{"formula": "parallel bilayer of ZrS2 on H-MoTe2 in AbA AbC stacking", "case": "atomic planes listed from the bottom, A/B/C for anions, layers strained to share one in-plane unit cell", "xc": "optB86b-vdW", "remark": "not checked against measurements; rough, as the gap is nearly or fully closed", "out-of-plane potential difference (top minus bottom, in vacuum) [mV]": -488.0}
{"formula": "adsorbate-free Co (0001) facet", "case": "N atom (in N2; bonded to N) of reacted N2O (split into N2 (on Co) and O (on Co)), 1.19 nm⁻² coverage", "xc": "r2SCAN on r2SCAN+rVV10 geometries", "remark": "other products may be lower", "ground-state partial charge on N from Bader analysis [e]": 0.32, "Bader charge of N with the core hole (hole charge included) [e]": -0.64, "ground-state local spin moment of N [μB]": -0.08, "local spin moment of N in the presence of the core hole [μB]": -0.23, "change in adsorbate Bader electron population from the ground state to the core-hole state (overestimates electron transfer)": 1.00}
{"formula": "tellurobismuthite (bismuth telluride)", "case": "Cl_Te, site 3a, first shell 6 × Bi at 3.27 Å on average, μi = μi(elemental)", "xc": "rev-vdW-DF2 with HSE06 band edges", "remark": "not checked against measurements", "defect formation energy at mid-gap [eV]": -1.07, "energetically most favorable charge state, Fermi level halfway between VBM and CBM [e]": 1}
{"formula": "Co_5/1T-PtSe₂ (monolayer)", "case": "lowest-lying isomer found, unreacted with the support", "xc": "DFT (PBEsol)", "remark": "the same calculation in r2SCAN+rVV10 missed its lab check; rests on an intact structure that is metastable against reacting with the surface; the program warned about an electronic state; the flat form isn't level", "cluster binding energy per atom vs. separated adatoms on the surface (positive = bound) [eV]": 0.72, "energy cost of splitting off one atom as an isolated adatom [eV]": 1.00, "per-atom energy with the bulk metal as zero [eV]": 2.03, "E_bind per atom, free-atom reference (positive = stable) [eV]": 3.79}